Simulation summary

crystal	symmetry	system	method	remark	surface energy γ [J m-2]
Ga3 In1 P1 Sb3(0 1 0) surface	No. 1	4.3 Å film	HSE	doubtful: it includes the strain energy of another functional's geometry	0.4
barium copper oxide (Ba3Cu2O6)	No. 139	(1 0 1) facet, 3.8 Å film	MACE-MPA-0 (machine-learned potential)	-	0.7
Sr2PtZn	P21/m	(010) surface, 6.6 Å film	GGA-PBEsol	-	0.7
Cr2 Mn1 O8 Te1(0 1 0) surface	No. 65	9.6 Å film	MS0	not the ground state; doubtful: it includes the strain energy of another functional's geometry	0.8
Mg6 N1 Si2(1 1 1) surface	No. 225	14.6 Å film	GGA-PBEsol	-	0.8
scandium zirconium oxide (Sc2Zr2O7)	No. 12	(0 1 0) facet, 13.3 Å film	HSE	-	1.1
Mg3Hf2TaN6	C2/m	(100) surface, 13.3 Å film	HSE	doubtful: it includes the strain energy of another functional's geometry	1.3
Y2CuGa intermetallic	No. 225	(1 1 0) facet, 9.9 Å film	r²SCAN	-	1.2
NbCoCuIn intermetallic	No. 216	(1 1 0) facet, 10.8 Å film	vdW-DF-cx	doubtful: it includes the strain energy of another functional's geometry	2.1
C2 Hf1 Sb2 Sc3(11-20) surface	No. 156	8.4 Å film	GGA-PBEsol	doubtful: this method may have relaxed the cell to another structure than the given one	1.7
AgGaTe2 (silver gallium telluride)	No. 160	(11-20) facet, 8.9 Å film	r²SCAN	-	0.1
MoNi2Al	P4/mmm	(110) surface, 7.6 Å film	r2SCAN+rVV10	doubtful: it includes the strain energy of another functional's geometry	2.5
cobalt nickel indium antimonide (CoNiInSb)	No. 4	(1 0 0) facet, 14.6 Å film	vdW-DF2	doubtful: it includes the strain energy of another functional's geometry	-0.2
MnNi3 intermetallic	No. 194	(0001) facet, 6.1 Å film	PET-OMat-S (machine-learned potential)	-	2.0
N1 O2 Zr5(1 0 0) surface	No. 15	10.1 Å film	HSE	doubtful: it includes the strain energy of another functional's geometry	2.3
Rh4CoGa5	P4/mmm	(110) surface, 8.4 Å film	r²SCAN	doubtful	1.5